Calculated properties

Within rev-vdW-DF2, CH2C(C)CO adsorbed on the Ru (10-15) facet is found to have a net QTAIM charge on the adsorbate of -1.38 e, a work-function difference between the surface with and without the adsorbate, one adsorbate per 1.35 nm² of -0.10 eV and a highest harmonic vibrational frequency of the adsorbate of 3031 cm^-1.